Calculated properties

- orthorhombic lanthanum nickel tin silicide (LaNiSnSi) in Cmcm: OFR2 computed energy band gap 0.0 eV